Calculated properties

| Formula | Symmetry | System | Method | Result |
|---|---|---|---|---|
| VPt8 | I4/mmm | compare: elements | LDA | DFT-LDA atomic volume 14.44 Å^3/atom; LDA formation energy -0.288 eV per atom; maximum local magnetic moment (LDA) 0.00 μB |
| Sc2Ni2Pb | Cmmm | compare: mixture | LDA | DFT-LDA atomic volume 16.89 Å^3/atom; LDA formation energy -0.547 eV per atom |
| PtSbS | P213 | compare: mixture | LDA | DFT-LDA atomic volume 19.26 Å^3/atom; LDA formation energy -0.474 eV per atom |
| Y4Ni3Al | Pmm2 | compare: elements | LDA | DFT-LDA atomic volume 19.75 Å^3/atom; LDA formation energy -0.411 eV per atom |